Computed values

Calculations on thermal ALD of MoSi2 on Si-terminated tetragonal MoSi2(112) from Mo(N(CH3)2)4, then SiH4, then H2 (doses: 10 Pa for 2 s then 100 Pa for 10 s then 100 Pa for 10 s, with 5 s purges) with a mean-field microkinetic model on rev-vdW-DF2 (worse than guessing on published processes) (remark: this model missed its lab check; growth from the precursor alone may be false; the model has no sink for the precursor's carbon, so any that stays limits growth; unlimited, CVD-like growth from an endless supply of gas, off the film's composition, with solid MoC favoured) yield a net Mo growth per cycle (300 °C) of 160 atoms/nm² and a net Si growth per cycle (300 °C) of 53 atoms/nm². With a mean-field microkinetic model on rev-vdW-DF2 (worse than guessing on published processes), we obtain for AB-type thermal ALD of Mo on Mo(111) (A = Mo(CH2CHCH2)Cp(CO)2, B = HCOOH) (doses: 10 Pa for 2 s then 100 Pa for 10 s, with 5 s purges) (remark: this model missed its lab check; the precursor already loosens a ligand as it lands; the model has no sink for the precursor's carbon, so any that stays limits growth; saturation is unsure, as dense layers rebuild the surface; self-limited growth, with solid MoC favoured) a net Mo growth per cycle (300 °C) of 0.19 atoms/nm² and a net Mo growth per cycle (400 °C) of 0.36 atoms/nm².